| compound | space group | system | functional | remark | surface energy [J/m²] |
|---|---|---|---|---|---|
| Y6BiSe5 | C2/m, no. 12 | (010) surface, film 6.1 angstroms in thickness | BEEF-vdW | doubtful: it includes the strain energy of another functional's geometry | 0.9 |
| PtNi4 | I4/m, no. 87 | (110) surface, film 8.0 angstroms in thickness | rMS-RPBEl | doubtful: it includes the strain energy of another functional's geometry | 2.4 |
| NiBiSe | P2_13, no. 198 | (001) surface, film 6.1 angstroms in thickness | PBEsol | - | 0.6 |
| post-perovskite MgGeO3 | Cmcm, no. 63 | (110) surface, film 5.4 angstroms in thickness | SevenNet-0 (machine-learned potential) | - | 1.0 |
| Ti2AlO5 | Cmcm, no. 63 | (001) surface, film 19.3 angstroms in thickness | PBEsol | - | 1.6 |
| YWO4 | Cmmm, no. 65 | (010) surface, film 3.4 angstroms in thickness | HSE06 | doubtful: it includes the strain energy of another functional's geometry | 1.0 |
| Sc4CNO2 | I4/mmm, no. 139 | (100) surface, film 6.7 angstroms in thickness | vdW-DF-C09 | doubtful: it includes the strain energy of another functional's geometry | 1.6 |
| Ca4Mg | I4/m | (110) surface, 13.6 Å film | PET-OMAD-S (machine-learned potential) | - | 0.4 |
| OsTe2 | Pnnm | (010) surface, 9.6 Å film | PBEsol | - | 1.3 |
| BaIrNiCu | R3m, no. 160 | (11-20) surface, film 4.2 angstroms in thickness | MACE-MPA-0 (machine-learned potential) | - | 1.1 |
| TaRhNiZn | I-4m2, no. 119 | (100) surface, film 3.9 angstroms in thickness | WC | - | 2.6 |
| ZrV2Ru3 | P4/mmm | (110) surface, 4.2 Å film | mBEEF | doubtful: it includes the strain energy of another functional's geometry | 2.4 |